Simulation summary

formula; space group; system; method; remark; result
CaMg2S3; No. 71; -; TASK; -; hole mass (harmonic mean over directions) 0.641 m_e
Sc3PtNi2; P4/mmm; -; MACE-MPA-0 (machine-learned potential); -; volume 16.6 Å³/atom
BaSrCa2Au4Zn4; C2/m; -; PET-MAD-S 1.6 (machine-learned potential); -; bulk modulus 44 GPa
Al8P5Sb3; No. 6; under biaxial strain of +1.5% in the (010) plane; MACE-MPA-0+D3(BJ) (machine-learned potential); -; "energy relative to the unstrained cell 4.409 meV/atom; mean in-plane stress, positive in tension 2.030 GPa"
Pb4Sn2SeSTe4; No. 5; -; r2SCAN; doubtful; mean electron mass 0.16 m_e
La3CuSnSe7; No. 173; under biaxial strain of +2.4% in the (0001) plane; HSE06; -; calculated band gap 2.31 eV
FeCuO; P4/nmm; -; PBEsol; "not the ground state; doubtful"; "density of states within about 0.2 eV of the Fermi level 0.654 states/eV per atom; spin polarisation near the Fermi level -34.60 %"
PdAg2Br6; P-31m; -; r2SCAN+rVV10; doubtful: it includes the strain energy of another functional's geometry; energy of formation -0.56 eV/atom
Mn2CoIn; No. 216; (111) biaxial strain, ε∥ = -1.5%, ε⊥ = 0; optPBE-vdW; not the ground state; "density of states within about 0.2 eV of the Fermi level 0.879 states/eV per atom; mean Fermi velocity 2.641 10⁵ m/s; spin polarisation near the Fermi level -41.59 %; largest spin moment on one atom 3.344 μB; energy relative to the unstrained cell 6.465 meV/atom; mean in-plane stress, positive in tension -4.311 GPa"
cristobalite-type PNO; No. 24; +1.6% [100] uniaxial strain; r2SCAN; -; "energy relative to the unstrained cell 0.987 meV/atom; uniaxial stress, positive in tension 1.609 GPa"
Li4SSe; R-3m; -; PBEsol; -; "hole mass (harmonic mean over directions) 0.620 m_e; shear modulus (Hill average) 29.72 GPa; Young's modulus (Hill average) 70.89 GPa; elastic constant C11 78.03 GPa; elastic constant C12 19.18 GPa"
Ba2HfTaO6; No. 123; -; r2SCAN+D3(BJ); -; energy of formation -3.43 eV/atom
In3Sn; I4/mmm; -; PET-OMat-S (machine-learned potential); -; energy of formation -0.01 eV/atom
MgCdZn2Se2S2; No. 5; -; PBEsol; without LO-TO splitting; top optical phonon 353 cm-1
Hf2InAl; I-4m2; -; MACE-MPA-0 (machine-learned potential); -; lowest optical phonon at the zone centre (negative if imaginary) 67.90 cm⁻¹
PtSnTe3S; No. 156; +0.5% [11-20] uniaxial strain; SCAN+rVV10; -; "density of states within about 0.2 eV of the Fermi level 0.428 states/eV per atom; energy relative to the unstrained cell 0.123 meV/atom; uniaxial stress, positive in tension 0.313 GPa"
BaPt2As; No. 122; -; r2SCAN; without LO-TO splitting; top optical phonon 316 cm-1
Ta2Te3Se; P-3m1; -; HSE06+D3(BJ); -; calculated band gap 0.00 eV
Li2SrPbBi2; No. 164; -; r2SCAN+D3(BJ); -; energy of formation -0.67 eV/atom
CdZn6S7; No. 160; -; PET-OMat-S (machine-learned potential); without LO-TO splitting; top optical phonon 331 cm-1
SiGeCl4; No. 31; -; SCAN+rVV10; -; volume 27.7 Å³/atom
Ti3C2Al; No. 194; -; r2SCAN+rVV10; -; density of states within about 0.4 eV of the Fermi level 0.291 states/eV per atom
AlB3N4; No. 115; -; DD-RSH-CAM; -; calculated band gap 5.60 eV
Mg2ZnS2Se; No. 36; -; MS-B86bl; doubtful: the cell isn't fully relaxed; energy of formation -1.16 eV/atom